Calculations on Al2 Ti1 [I4/mmm] with DFT (PBEsol) yield a N(EF) of 0.501 states/eV per atom and an average vF of 5.204 10⁵ m/s.
Calculations on HfTa [P4/mmm] with DFT (PBE) yield a lowest zone-center optical phonon frequency (negative if imaginary) of 84.32 1/cm.
With DFT (PBEsol), we obtain for Na2 Ni3 O8 Sb1 [R3̄m] a D(E) averaged from about 0.4 eV below to about 0.4 eV above EF of 0.413 states/eV per atom, a DOS spin polarization near EF of 82.46 % and a maximum local spin moment of 0.722 μ_B.
In experiments on unstrained Ti2O3 (R-3c), the band gap is 0.1 eV. With DFT (PBEsol), we obtain for tistarite (Ti₂O₃) (uniaxial strain ε = +0.5% along [0001]) a computed VBM–CBM gap of 0.00 eV.